Calculated properties

S substituting for Al at the Σ5 (310)[001] symmetric tilt grain boundary in θ-CuAl2 (one solute atom per 0.91 nm²) was studied in r2SCAN (remark: not checked against measurements), where its change in ideal work of separation per segregant atom, Rice-Wang thermodynamic model, segregant remaining at its as-fractured site (negative if embrittling) equals -0.66 eV, its W_sep(segregated) − W_sep(clean), as-cleaved solute position equals -0.12 J m-2 and its energy to transfer the solute from a substitutional site in bulk CuAl2 to the free-surface site where cleavage leaves it equals -1.68 eV.

Within PBEsol, interstitial O at a Σ9 (221)[1-10] symmetric tilt grain boundary in CsCl-prototype RuAl (one segregated atom for every 0.80 nm² of boundary) (remark: not checked against measurements) is found to have a change in ideal work of separation per segregant atom, Rice-Wang thermodynamic model, segregant at its most favourable site on either fracture surface (negative if embrittling) of -0.97 eV.

interstitial C at the coincidence interface of Al3Sc(111) with N-terminated TiN(111) (one solute atom per 0.87 nm², matched at 1:4 surface cells, rotated by 0°, TiN strained by -3.4% and -3.4%) was studied in r2SCAN (remark: this method missed its lab check; an idealized interface, with no sites tried inside the TiN; the conductor would break within itself first), where its Δ(2γ_int) per solute atom in the Rice-Wang model, solute on the TiN fracture surface (negative = embrittling) equals -0.96 eV and its change in ideal work of separation per unit area on solute segregation, solute remaining on the TiN surface equals -0.18 J m-2.

B at the Mo(110)/Si-terminated 3C-SiC(111) coincidence interface (one solute atom per 0.84 nm², with SiC strained 2.3% and 0.2% to fit a 6:5 surface-cell match at 19.5° rotation) was studied in r2SCAN (remark: this method missed its lab check; an idealized interface, with no sites tried inside the SiC; includes a transfer of charge that parted faces wouldn't have), where its Δ(2γ_int) per solute atom in the Rice-Wang model, solute on the SiC fracture surface (negative = embrittling) equals -0.22 eV and its change in ideal work of separation per unit area on solute segregation, solute remaining on the SiC surface equals -0.04 J m-2.

molybdenum at the coincidence-site-lattice interface between ruthenium (0001) and titanium (0001) (1 solute per 1.01 nm², 16:13 surface unit cell match, twist angle 13.9°, Ti strain 2.2% and 2.2%) was studied in PBEsol (remark: the same calculation in r2SCAN missed its lab check; an idealized interface, with no sites tried inside the Ti; the conductor would break within itself first), where its Rice-Wang change in work of separation per solute atom, solute on the Ti fracture surface (negative if embrittling) equals 1.96 eV.

Al at a Ni site of the [001] Σ5 (310) symmetric tilt grain boundary in C1 (CaF2-type) NiSi2 (one segregated atom for every 0.92 nm² of boundary) was studied in RPBE (remark: not checked against measurements; the fracture surfaces are metastable; the cut leaves faces that lie above the crystal's plain ones), where its change in ideal work of separation per segregant atom, Rice-Wang thermodynamic model, segregant at its most favourable site on either fracture surface (negative if embrittling) equals -0.67 eV.

Within r2SCAN, S substituting for W at the (211) twin boundary in C11b WSi2 (one solute atom per 0.85 nm²) (remark: not checked against measurements) is found to have a change in ideal work of separation per segregant atom, Rice-Wang thermodynamic model, segregant at its most favourable site on either fracture surface (negative if embrittling) of -3.33 eV, an areal change in separation energy caused by the solute, for the most favorable site on either fracture surface of -0.62 J m-2 and a FS segregation energy of the solute from a substitutional site in bulk WSi2, minimum-energy site on either fracture surface (negative = bound) of -5.69 eV.

Within PBEsol, solute Ta at a Σ = 3 (110) twist boundary in BCC Mo (one segregated atom for every 0.84 nm² of boundary) (remark: only its sign in r2SCAN was checked against measurements) is found to have a change in ideal work of separation per segregant atom, Rice-Wang thermodynamic model, segregant at its most favourable site on either fracture surface (negative if embrittling) of -0.08 eV.

Within r2SCAN, aluminum at the Σ5 (310)[001] symmetric tilt grain boundary in fcc copper (one segregated atom for every 0.81 nm² of boundary) (remark: only its sign was checked against measurements) is found to have a change in ideal work of separation per segregant atom, Rice-Wang thermodynamic model, segregant at its most favourable site on either fracture surface (negative if embrittling) of 0.13 eV and an areal change in separation energy caused by the solute, for the most favorable site on either fracture surface of 0.03 J m-2.

interstitial H at the metastable form of the coincidence interface of Al-terminated θ-CuAl2(001) with Ta-terminated WC-type TaN(0001) (one solute atom per 1.08 nm², matched at 3:15 surface cells, rotated by 15°, TaN strained by 0.1% and -3.7%) was studied in PBEsol (remark: the same calculation in r2SCAN missed its lab check; an idealized interface, with no sites tried inside the TaN; the clean interface may be only metastable; the fracture surfaces are metastable; the conductor would break within itself first), where its Δ(2γ_int) per solute atom in the Rice-Wang model, solute on the CuAl2 fracture surface (negative = embrittling) equals -0.09 eV.

Zr in hcp Ru at the symmetric tilt grain boundary with boundary plane (10-11) and rotation axis [1-210] (one segregated atom for every 0.66 nm² of boundary) was studied in r2SCAN (remark: only its sign was checked against measurements), where its change in ideal work of separation per segregant atom, Rice-Wang thermodynamic model, segregant at its most favourable site on either fracture surface (negative if embrittling) equals -1.01 eV and its areal change in separation energy caused by the solute, for the most favorable site on either fracture surface equals -0.25 J m-2.

Within r2SCAN, Si solute at the fcc Rh Σ5 (001) twist grain boundary (one segregated atom for every 0.72 nm² of boundary) (remark: only its sign was checked against measurements) is found to have a change in ideal work of separation per segregant atom, Rice-Wang thermodynamic model, segregant at its most favourable site on either fracture surface (negative if embrittling) of -0.19 eV and an areal change in separation energy caused by the solute, for the most favorable site on either fracture surface of -0.04 J m-2.